Computed values

Within rev-vdW-DF2, CrAlO₂Cl₂ (space group Pmm2) (under uniaxial strain of +3% in the [010] direction) is found to have a net spin moment of 0.50 μB per atom.